The Al(Y)-Al(Y) complex in cubic yttria (charge -1, spin 1/2, on the Y site with 6 O at a mean 2.28 Å and the Y site with 6 O at a mean 2.28 Å, about C1 symmetry, nucleus: Y with 6 O at 2.21 to 2.41 Å, with the most spin) was studied in HSE06 (remark: hardly checked against measurements for such a metal; the orbital term is left out, and may be large; the isotropic part lacks core polarization), where its smallest-magnitude principal value of the ⁸⁹Y hyperfine tensor equals -43.2 MHz, its yttrium-89 principal hyperfine coupling of intermediate magnitude equals -44.7 MHz and its ⁸⁹Y HFC principal value (largest in magnitude) equals -56.3 MHz.